Crystal	Symmetry	Case	Functional	Remark	in-plane (⊥ c) lattice thermal conductivity at room temperature [W m-1 K-1]	c-axis lattice thermal conductivity κL at room temperature [W m-1 K-1]
4H-carborundum	P63mc	Zn-on-C substitution (Zn_C), 4H, C(h) site, charge state +1, 3 unpaired electrons, free-carrier scattering neglected, defect concentration 1×10²⁰ cm⁻³	PBEsol (partly with r2SCAN force constants) + T-matrix and Boltzmann transport	the same calculation in r2SCAN missed its lab check on dopants that give free carriers; the defect's scattering is probably a little low; leaves out scattering by the defect's spin or reorientation; from a small supercell, whose images affect the defect strongly	162	146